{"formula": "Mg3ZnS4", "sg": "P4/mmm", "xc": "LDA", "formation energy per atom [eV atom⁻¹]": -1.35}
{"formula": "Nb5N6", "sg": "P63/mcm", "xc": "PBEsol", "formation energy per atom [eV atom⁻¹]": -1.34}
{"formula": "MgZnIn4O8", "sg": "F-43m", "xc": "LAK", "computed band-gap energy [eV]": 2.28}
{"formula": "CsCl-type CoSi", "xc": "PW91", "density of states N(E) averaged over approximately EF ± 0.2 eV [states/eV per atom]": 0.867, "mean Fermi velocity ⟨vF⟩ [10⁵ m/s]": 2.529, "electron spin polarization in an energy window around EF [%]": -55.21, "maximum local spin moment [μ_B]": 0.517}